Calculated properties

Calculations on Sc5AlN6 (R3) (on the lattice of Ga5AlN6) with mBJ yield a calculated min. direct gap of 4.275 eV.
With GW (G₀W₀@PBE), we obtain for LiPF6 (R-3) a calculated band gap Eg of 12.99 eV.
With rigid-ion Morse (force field), we obtain for GeO₆Si₂ (C2) (+1.6% isotropic strain within the (010) plane) a lowest Γ-point phonon frequency excluding acoustic modes (imaginary reported as negative) of 124.3 cm⁻¹.
With PW91, we obtain for a nanosheet of NaBiCl₄ (sodium tetrachlorobismuthate) a calculated min. direct gap of 2.990 eV.
Calculations on Ga₂In₂P₃Sb (Cm) with SevenNet-l3i5 (machine-learned potential) yield a volume of 25.7 Å³ per atom.
Calculations on Hg2Zn6S7Se (P3m1) (+2% biaxial strain in the (11-20) plane, other dimensions held) with PBE yield an average nearest-neighbor distance ⟨dNN⟩ of 2.420 Å, a shortest S–neighbor distance in the first coordination shell of 2.380 Å and a longest S bond length in the first coordination shell of 2.600 Å.
Calculations on a nanosheet of ordered GeS₀.₅Se₀.₅ with LDA yield an ionization energy of 4.53 eV.
With PBE+D3(BJ), we obtain for Hf₂SSe₅Zr (P3m1) a calculated min. direct gap of 0.871 eV.
Calculations on ordered Si₀.₃₇₅Ge₀.₆₂₅ (Cm) (+0.5% isotropic strain within the (001) plane) with GFN1-xTB (tight binding) yield a volume of 23.5 Å³ per atom.
Calculations on Al4SbPAs2 (Pm) (+0.75% uniaxial strain along [001]) with PBEsol yield a volume of 23.8 Å³ per atom.
Calculations on open-framework silicon (Si24) (under uniaxial strain of -1.2% in the [010] direction) with PBEsol yield a calculated band gap Eg of 0.36 eV. Measurements on unstrained Si (open-framework Si24, Cmcm) find a band gap of 1.3 eV (quasidirect).
With PBEsol, we obtain for ordered Ge₀.₅Si₀.₅O₂ (Cmmm) (under uniaxial strain of +1% in the [010] direction) a calculated band gap Eg of 2.95 eV.